Calculated properties

crystal	space group	system	theory	change in volume [%]
WTi3Se5Te3	P3m1	pressure: 0.5 GPa	rVV10	-1.339
paraelectric LiNbO3	-	pressure: 2.5 GPa	GGA-PBEsol	-1.557
InScO3	R3c	pressure: 10 GPa	GGA-PBEsol	-5.100
Fe9PtNi2	P4/mmm	pressure: 15 GPa	GGA-PBEsol	-6.417
PbAl2TiO6	I-42m	pressure: 15 GPa	GGA-PBE	-7.658
RuCo3Si8	R-3m	at 7.5 GPa	GGA-PBE	-3.819
HfSn3S7Se	P3m1	pressure: 3 GPa	PBE+D3(BJ)	-7.113
S	P3_221	pressure: 4.5 GPa	PBE+D3(BJ)	-20.35
Nb5CN4	R-3m	pressure: 5 GPa	r²SCAN	-1.545
ordered Ba0.5Ca0.5HfO3	I-42m	pressure: 3 GPa	GGA-PBEsol	-1.811
3R-MoS2	R3m	at 2 GPa	PBE+D3(BJ)	-3.438
HfVO4	P4/mmm	pressure: 9 GPa	GGA-PBEsol	-3.068
NaNbO2S	P4/mmm	pressure: 15 GPa	GGA-PBEsol	-8.531
MgLaLuO4	I4mm	pressure: 3 GPa	r²SCAN	-1.859
ordered Hf0.5Ti0.5V2H4	I-4	pressure: 16 GPa	r²SCAN	-7.455
Sr2TiSnO6	P4/mmm	at 4 GPa	GGA-PBEsol	-2.210